Simulation summary

baddeleyite-type hafnium oxide, interstitial Ti atom, net spin 0 μB at charge +4 and 1 μB at charge +3
functional: HSE06 hybrid DFT
remark: the host also self-traps holes; such values missed their lab check
full width at half maximum of the emission band at 0 K for hole capture at charge +3: 0.50 eV

diamond cubic silicon [#227], Si self-interstitial neighboring a substitutional Sn atom, charge +1, spin 1/2, about Cs symmetry, nucleus: Si with 5 Si at 2.34 to 2.45 Å, 2.44 Å from the atom with the most spin
functional: HSE06 hybrid DFT
remark: this charge is never the stable one
spin density integrated over the atom's Voronoi cell: 0.050 electrons
s-orbital spin population in the atom's PAW sphere: 0.005 electrons
l = 1 component of the spin population in the atom's PAW sphere: 0.009 electrons
atomic d spin population ρd (PAW sphere): 0.004 electrons